According to MEAM (force field), CoFe6Mn in P4/mmm, #123 (biaxial ε_∥ = -1.5%, (001) plane) has a volume of 12 Å³ per atom.

At the PET-OMat-S (machine-learned potential) level, Cu3Co3Mg2C2 in P-4m2, #115 (under 2.5 GPa pressure) shows a volume of 11 Å³ per atom.

According to LDA, Zn2SSe in P-4m2, #115 has a volume of 20 Å³ per atom.

According to PBE, AlZnPd in F-43m, #216 has a volume of 18 Å³ per atom.